Computed values

We ran optB88-vdW//rev-vdW-DF2 on the surface reaction cyclo[CCHCH(O)CHCHCH](ads) → cyclo[CCCH(O)CHCHCH](ads) + H(ads) on Rh(211) (remark: not checked against measurements) and found that its reaction energy at infinite separation of the adsorbed species is -0.36 eV.